| Formula | Symmetry | System | Method | Result |
|---|---|---|---|---|
| InP | F-43m | S on P's site at the In core of the perfect 60° dislocation, Burgers vector 1/2⟨110⟩, line along ⟨110⟩, glide plane (111), core structure: glide set, with a 5/7 ring and a single period, one defect per 16.7 Å of line | DFT (r2SCAN) | distance between sulfur and its closest atom in the bulk, charge +1 2.65 Å; Löwdin charge of S in the bulk, charge state +1 -0.28 e |
| Ta | Im-3m | interstitial S at the 1/2⟨111⟩ 71° mixed dislocation, Burgers vector 1/2⟨111⟩, line along ⟨111⟩, glide plane (110), one defect per 8.5 Å of line | DFT-PBEsol | dNN(S) at the dislocation core 2.33 Å; net charge of S at the dislocation core from Löwdin population analysis 0.13 e; lowest-energy site to core center distance 1.5 Å; excess Voronoi volume of the lowest-energy site, evaluated in the undecorated dislocation core 5.1 % |